First-principles data

According to hybrid DFT (HSE06), an O vacancy with added OH near the interface of nitrided SiO2 on the polar faces of 4H-SiC (0.9 Å into the amorphous SiO2 from interface 1, the Si face, (0001), of 4H-SiC against nitrided SiO2) (remark: one site in one model; this method missed its lab check) has an isotropic hyperfine coupling constant A<sub>iso</sub> of the 29Si nucleus with the most spin density, charge state 0 of -26.0 MHz.
At the hybrid DFT (HSE06) level, a regular Si-Si bond with added N near the interface of SiO2 on Si(001) (model 3) (1.6 Å into the Si from interface 1) (remark: one site in one model; its rebonding leaves an atom further out short of a bond; this method missed its lab check) shows an isotropic hyperfine coupling constant A<sub>iso</sub> of the 29Si nucleus with the most spin density, charge state 0 of -324.3 MHz.
According to hybrid DFT (HSE06), an O vacancy with 2 of its neighboring O swapped for 2 N, near the a-SiO<sub>2</sub>/a-InGaZnO<sub>4</sub> interface (0.8 Å into the amorphous InGaZnO4 from interface 1) (remark: one site in one model; involves a charge at which two N have bonded as N2 or its anion; this method missed its lab check) has an isotropic hyperfine coupling constant A<sub>iso</sub> of the 29Si nucleus with the most spin density, charge state +5 of -1101.2 MHz.
At the hybrid DFT (HSE06) level, the Si_Hf defect near the orthorhombic Hf<sub>0.5</sub>Zr<sub>0.5</sub>O<sub>2</sub>(100)/amorphous SiO<sub>2</sub> interface (6.3 Å into the orthorhombic Hf0.5Zr0.5O2 from interface 1, at a site bonded to 7 O) (remark: one site in one model; this method missed its lab check) shows an isotropic hyperfine coupling constant A<sub>iso</sub> of the 29Si nucleus with the most spin density, charge state -1 of -1654.8 MHz.
According to hybrid DFT (HSE06), interstitial H near the interface of Al2O3 on Si(001) (0.0 Å into the amorphous Al2O3 from interface 2, the lower (001) face of Si against Al2O3, bonded to 1 Si at charge +1, bonded to 1 Si at charge -1) (remark: one site in one model; its rebonding leaves an atom further out short of a bond; this method missed its lab check) has an isotropic hyperfine coupling constant A<sub>iso</sub> of the 29Si nucleus with the most spin density, charge state 0 of -321.9 MHz.
According to HSE06+D3(BJ), an O vacancy near the interface of an amorphous SiO<sub>2</sub> layer on a MoS<sub>2</sub> monolayer (4.0 Å into the amorphous SiO2 from interface 2, at a site bonded to 2 Si) (remark: one site in one model; this method missed its lab check) has an isotropic hyperfine coupling constant A<sub>iso</sub> of the 29Si nucleus with the most spin density, charge state +1 of -1206.4 MHz.
At the hybrid DFT (HSE06) level, Sb on Si's site near the interface of SiO2 on Si0.75Ge0.25(001) strained to Si (1.7 Å into the amorphous SiO2 from interface 1, at a site bonded to 4 O) (remark: one site in one model; this method missed its lab check) shows an isotropic hyperfine coupling constant A<sub>iso</sub> of the 29Si nucleus with the most spin density, charge state 0 of -636.8 MHz.
According to hybrid DFT (HSE06), a Si vacancy with added 2 H near the interface of pseudomorphic Si0.5Ge0.5 on Si(001) (3.4 Å into the Si from interface 1) (remark: one site in one model; this method missed its lab check) has an isotropic hyperfine coupling constant A<sub>iso</sub> of the 29Si nucleus with the most spin density, charge state -1 of -415.9 MHz.
At the hybrid DFT (HSE06) level, a Si vacancy with 4 added H atoms near the Si<sub>3</sub>N<sub>4</sub>/Si(001) interface (3.8 Å into the Si from interface 1) (remark: one site in one model; this method missed its lab check) shows an isotropic hyperfine coupling constant A<sub>iso</sub> of the 29Si nucleus with the most spin density, charge state +1 of -263.6 MHz.
According to hybrid DFT (HSE06), a Si vacancy near the interface of Si4O5N2 on Si(001) (3.4 Å into the Si from interface 1, at a site bonded to 4 Si) (remark: one site in one model; this method missed its lab check) has an isotropic hyperfine coupling constant A<sub>iso</sub> of the 29Si nucleus with the most spin density, charge state +1 of -276.5 MHz.
At the hybrid DFT (HSE06) level, near-interface O vacancy in Al<sub>2</sub>SiO<sub>5</sub>/GaN(0001) (1.5 Å into the amorphous Al2SiO5 from interface 2, the N face, (000-1), of GaN against Al2SiO5, at a site bonded to 2 Al + 1 Si) (remark: one site in one model; this method missed its lab check) shows an isotropic hyperfine coupling constant A<sub>iso</sub> of the 29Si nucleus with the most spin density, charge state +1 of -370.2 MHz.
At the hybrid DFT (HSE06) level, a Si vacancy near the interface of a pseudomorphically strained Si layer on Si<sub>0.75</sub>Ge<sub>0.25</sub>(001) (2.0 Å into the Si from interface 1, at a site bonded to 4 Si) (remark: one site in one model; this method missed its lab check) shows an isotropic hyperfine coupling constant A<sub>iso</sub> of the 29Si nucleus with the most spin density, charge state -1 of -369.0 MHz.
According to hybrid DFT (HSE06), an N vacancy with added O near the interface of SiO2 on Si3N4 (model 2) (0.0 Å into the amorphous Si3N4 from interface 1) (remark: one site in one model; this method missed its lab check) has an isotropic hyperfine coupling constant A<sub>iso</sub> of the 29Si nucleus with the most spin density, charge state 0 of -1060.8 MHz.